Calculated properties

Q: What does r²SCAN give for Sr2Pd6BiP in Pmmn?
A: The phosphorus 3p occupation number per atom is 3.7 and the DOS-weighted average of E − E_F over occupied P 3p states is -4.52 eV.

Q: What does r²SCAN give for HfMg2Sc2 in I4/mmm?
A: The scandium 3d occupation number per atom is 1.9, the DOS-weighted average of E − E_F over occupied Sc 3d states is -1.09 eV, the hafnium 5d occupation number per atom is 3.2 and the DOS-weighted average of E − E_F over occupied Hf 5d states is -1.18 eV.

Q: What does r2SCAN+rVV10 give for LaPS4 in P21/m?
A: The lanthanum 5d occupation number per atom is 1.7, the lanthanum 4f occupation number per atom is 0.2, the barycentre of the filled part of the La 4f band referenced to the valence band edge E_v is -1.21 eV, the phosphorus 3p occupation number per atom is 2.8, the sulfur 3p occupation number per atom is 4.5 and the barycentre of the filled part of the S 3p band referenced to the valence band edge E_v is -2.14 eV.

Q: What does r²SCAN give for Bi3Ni2Te in C2/m?
A: The tellurium 5s occupation number per atom is 1.9, the DOS-weighted average of E − E_F over occupied Te 5s states is -11.83 eV, the tellurium 5p occupation number per atom is 4.2 and the DOS-weighted average of E − E_F over occupied Te 5p states is -3.72 eV.

Task: estimate the r2SCAN+rVV10 result for Fr3PtH5 in P4/mbm.
Answer: platinum 5d occupation number per atom 9.1, barycentre of the filled part of the Pt 5d band referenced to the valence band edge E_v -2.07 eV, hydrogen 1s occupation number per atom 1.4 and barycentre of the filled part of the H 1s band referenced to the valence band edge E_v -2.74 eV

Q: What does r2SCAN+U give for La2Np2O9 in P-1?
A: The neptunium 5f occupation number per atom is 3.6, the barycentre of the filled part of the Np 5f band referenced to the valence band edge E_v is -1.34 eV, the oxygen 2p occupation number per atom is 4.5 and the barycentre of the filled part of the O 2p band referenced to the valence band edge E_v is -2.07 eV.

Q: What does r²SCAN give for Ca3MgAl3Ge2 in P-62m?
A: The aluminum 3p occupation number per atom is 2.6, the DOS-weighted average of E − E_F over occupied Al 3p states is -2.79 eV, the germanium 4s occupation number per atom is 1.5, the DOS-weighted average of E − E_F over occupied Ge 4s states is -8.57 eV, the germanium 4p occupation number per atom is 3.6 and the DOS-weighted average of E − E_F over occupied Ge 4p states is -2.49 eV.

Task: estimate the r²SCAN result for AsCdGePSn in P1.
Answer: germanium 4s occupation number per atom 1.6, DOS-weighted average of E − E_F over occupied Ge 4s states -8.73 eV, germanium 4p occupation number per atom 2.6, DOS-weighted average of E − E_F over occupied Ge 4p states -4.10 eV, arsenic 4s occupation number per atom 1.6 and DOS-weighted average of E − E_F over occupied As 4s states -11.27 eV

Task: estimate the r²SCAN result for AgAuSb in F-43m.
Answer: silver 4d occupation number per atom 9.9, DOS-weighted average of E − E_F over occupied Ag 4d states -4.39 eV, gold 5d occupation number per atom 9.7, DOS-weighted average of E − E_F over occupied Au 5d states -5.02 eV, antimony 5s occupation number per atom 1.8 and DOS-weighted average of E − E_F over occupied Sb 5s states -9.41 eV

Task: estimate the r²SCAN result for MgNiRh2N in P4/mmm.
Answer: nickel 3d occupation number per atom 8.8, DOS-weighted average of E − E_F over occupied Ni 3d states -2.04 eV, rhodium 4d occupation number per atom 8.3, DOS-weighted average of E − E_F over occupied Rh 4d states -2.74 eV, nitrogen 2p occupation number per atom 4.1 and DOS-weighted average of E − E_F over occupied N 2p states -7.10 eV

Q: What does r²SCAN give for Cs3F7Y in Cm?
A: The cesium 5p occupation number per atom is 5.9, the barycentre of the filled part of the Cs 5p band referenced to the valence band edge E_v is -4.70 eV, the yttrium 4d occupation number per atom is 1.0, the barycentre of the filled part of the Y 4d band referenced to the valence band edge E_v is -1.45 eV, the fluorine 2p occupation number per atom is 5.6 and the barycentre of the filled part of the F 2p band referenced to the valence band edge E_v is -1.04 eV.

Task: estimate the r²SCAN result for InAsO3 in R3m.
Answer: arsenic 4p occupation number per atom 1.7, barycentre of the filled part of the As 4p band referenced to the valence band edge E_v -2.86 eV, oxygen 2p occupation number per atom 4.9 and barycentre of the filled part of the O 2p band referenced to the valence band edge E_v -2.28 eV